{"compound": "gas-phase dissociative ionization e⁻ + TiEtCl2 → TiCl2 + C2H5⁺ + 2 e⁻", "method": "B2GP-PLYP-D3(BJ)//ωB97X-D3(BJ)", "remark": "not checked against measurements", "0 K thermochemical limit for the reaction [eV]": 10.41}